Simulation summary

rutile hafnium(IV) oxide in P4₂/mnm was studied in r²SCAN, where its D_calc equals 9.27 g cm⁻³, its energy above the lowest-energy combination of other phases equals 41 meV per atom and its cohesive energy E_c equals 7.78 eV per atom. Experimentally, HfO2 (phase not stated) has a cohesive energy of 7.815 eV per atom (heats of formation). Experimentally, HfO2 (tetragonal, P42/nmc) has a density of 10 g/cm³.
RhO₂ (rhodium(IV) oxide) in I4/m was studied in r2SCAN+rVV10, where its D_calc equals 5.85 g cm⁻³, its energy above the lowest-energy combination of other phases equals 125 meV per atom, its cohesive energy E_c equals 4.72 eV per atom and its total density of states (TDOS) at E_F equals 0.33 per eV per atom. As measured, RhO2 (tetragonal, P42/mnm) has a density of 7.2 g/cm³ (298 K).
Within r²SCAN, CoO₂ (cobalt(IV) oxide) in Pa-3 is found to have a D_calc of 6.41 g cm⁻³, an energy above the lowest-energy combination of other phases of 118 meV per atom, a cohesive energy E_c of 4.47 eV per atom and a total density of states (TDOS) at E_F of 0.08 per eV per atom.
Ga4Hf4N4S3 in P-3m1 was studied in r2SCAN+rVV10, where its D_calc equals 7.80 g cm⁻³, its energy above the lowest-energy combination of other phases equals 110 meV per atom, its cohesive energy E_c equals 5.85 eV per atom and its total density of states (TDOS) at E_F equals 0.10 per eV per atom.
Pb25Mg7Se8S24 in R3m was studied in r2SCAN+rVV10, where its D_calc equals 6.97 g cm⁻³ and its cohesive energy E_c equals 3.74 eV per atom.
Tl₄BaTe₇ in P4/mbm was studied in r2SCAN+rVV10, where its D_calc equals 7.68 g cm⁻³ and its cohesive energy E_c equals 2.97 eV per atom.
Within r²SCAN, HfSnO₃ in R-3c (non-spin-polarized) is found to have a D_calc of 8.40 g cm⁻³ and a cohesive energy E_c of 6.22 eV per atom.
Within r²SCAN, NaScTi₂O₆ in R-3 is found to have a D_calc of 3.27 g cm⁻³, an energy above the lowest-energy combination of other phases of 54 meV per atom and a cohesive energy E_c of 6.38 eV per atom.
Within r2SCAN+rVV10, K2NaAl3Sn15 in P1 is found to have a D_calc of 4.83 g cm⁻³, an energy above the lowest-energy combination of other phases of 40 meV per atom and a cohesive energy E_c of 3.25 eV per atom.
LiMn₃Ge₂Te₆ in R-3m was studied in r²SCAN, where its D_calc equals 5.96 g cm⁻³, its energy above the lowest-energy combination of other phases equals 60 meV per atom, its cohesive energy E_c equals 3.14 eV per atom and its total density of states (TDOS) at E_F equals 0.23 per eV per atom.
Within r²SCAN, TcRh in Pmma is found to have a D_calc of 12.07 g cm⁻³, an energy above the lowest-energy combination of other phases of -27 meV per atom, a cohesive energy E_c of 6.05 eV per atom and a total density of states (TDOS) at E_F of 0.62 per eV per atom.
Within r2SCAN+rVV10, HgAl2Te4 in I-4 is found to have a D_calc of 5.63 g cm⁻³, an energy above the lowest-energy combination of other phases of -28 meV per atom and a cohesive energy E_c of 3.04 eV per atom. Experimentally, it has a density of 5.81 g/cm³ (defect chalcopyrite, structure assignment uncertain).
V3CoBe3B2 in P-62m was studied in r²SCAN, where its D_calc equals 5.23 g cm⁻³, its energy above the lowest-energy combination of other phases equals 154 meV per atom, its cohesive energy E_c equals 5.13 eV per atom and its total density of states (TDOS) at E_F equals 0.48 per eV per atom.
Within r²SCAN, V₂NH in R-3m is found to have a D_calc of 6.06 g cm⁻³, an energy above the lowest-energy combination of other phases of -3 meV per atom, a cohesive energy E_c of 4.97 eV per atom and a total density of states (TDOS) at E_F of 0.42 per eV per atom.
Within r²SCAN, TaReMnB₂ in P4/mbm is found to have a D_calc of 13.63 g cm⁻³, an energy above the lowest-energy combination of other phases of 47 meV per atom, a cohesive energy E_c of 6.70 eV per atom and a total density of states (TDOS) at E_F of 0.32 per eV per atom.
ZnTi₃N₂ in P6₃/mmc was studied in r²SCAN, where its D_calc equals 5.53 g cm⁻³, its energy above the lowest-energy combination of other phases equals 43 meV per atom, its cohesive energy E_c equals 5.58 eV per atom and its total density of states (TDOS) at E_F equals 0.38 per eV per atom.
Within r²SCAN, SnWO₄ (tin(II) tungstate) in C2/c is found to have a D_calc of 6.82 g cm⁻³, an energy above the lowest-energy combination of other phases of 75 meV per atom and a cohesive energy E_c of 5.71 eV per atom.
CuPdPt2O4 in P2/m was studied in r2SCAN+U, where its D_calc equals 10.55 g cm⁻³, its energy above the lowest-energy combination of other phases equals 21 meV per atom and its total density of states (TDOS) at E_F equals 0.22 per eV per atom.
Cu₂CoAlO₄ in P-3m1 was studied in r²SCAN, where its D_calc equals 5.85 g cm⁻³, its energy above the lowest-energy combination of other phases equals -1 meV per atom and its cohesive energy E_c equals 5.12 eV per atom.
Fe₅RhO₉ in P3c1 was studied in r²SCAN, where its D_calc equals 5.76 g cm⁻³, its energy above the lowest-energy combination of other phases equals 16 meV per atom and its cohesive energy E_c equals 5.16 eV per atom.
KSbO₃ (potassium metaantimonate) in Cmcm was studied in r²SCAN, where its D_calc equals 5.10 g cm⁻³, its energy above the lowest-energy combination of other phases equals 48 meV per atom and its cohesive energy E_c equals 4.12 eV per atom.
Cu₂GaAlO₄ in P-3m1 was studied in r²SCAN, where its D_calc equals 5.75 g cm⁻³ and its cohesive energy E_c equals 5.09 eV per atom.
Within r²SCAN, Sc₂PS in P4/mmm is found to have a D_calc of 3.48 g cm⁻³, an energy above the lowest-energy combination of other phases of 2 meV per atom and a total density of states (TDOS) at E_F of 0.34 per eV per atom.
Within r²SCAN, FeAl₂N₃ in I-4m2 is found to have a D_calc of 3.94 g cm⁻³, an energy above the lowest-energy combination of other phases of 48 meV per atom and a cohesive energy E_c of 5.46 eV per atom.
Li₂WO₄ (dilithium tungstate) in P2/c was studied in r²SCAN, where its D_calc equals 5.90 g cm⁻³, its energy above the lowest-energy combination of other phases equals 78 meV per atom and its cohesive energy E_c equals 5.56 eV per atom.
Within r²SCAN, Rb2Zn3Te4 in Ibam is found to have a D_calc of 4.84 g cm⁻³, an energy above the lowest-energy combination of other phases of 2 meV per atom and a cohesive energy E_c of 2.50 eV per atom.
Al₂GeV₂O₁₀ in Cmcm was studied in r2SCAN+U, where its D_calc equals 4.00 g cm⁻³ and its energy above the lowest-energy combination of other phases equals 71 meV per atom.
Bi₂SnS₄ in Pnma was studied in r²SCAN, where its D_calc equals 5.84 g cm⁻³, its energy above the lowest-energy combination of other phases equals 30 meV per atom and its cohesive energy E_c equals 3.22 eV per atom.
Within r²SCAN, Mg₄GaB₄N in P-3m1 is found to have a D_calc of 3.17 g cm⁻³, an energy above the lowest-energy combination of other phases of 159 meV per atom, a cohesive energy E_c of 4.17 eV per atom and a total density of states (TDOS) at E_F of 0.31 per eV per atom.
MnPtGe in Pnma was studied in r²SCAN, where its D_calc equals 11.04 g cm⁻³, its energy above the lowest-energy combination of other phases equals 21 meV per atom, its cohesive energy E_c equals 4.75 eV per atom and its total density of states (TDOS) at E_F equals 0.29 per eV per atom.
Cu₅S₂Cl₃ in Cm was studied in r²SCAN, where its D_calc equals 4.31 g cm⁻³, its energy above the lowest-energy combination of other phases equals 12 meV per atom, its cohesive energy E_c equals 3.41 eV per atom and its total density of states (TDOS) at E_F equals 0.66 per eV per atom.
Cs₂HgSnTe₄ in C2/c was studied in r2SCAN+rVV10, where its D_calc equals 5.32 g cm⁻³, its energy above the lowest-energy combination of other phases equals 16 meV per atom and its cohesive energy E_c equals 2.69 eV per atom.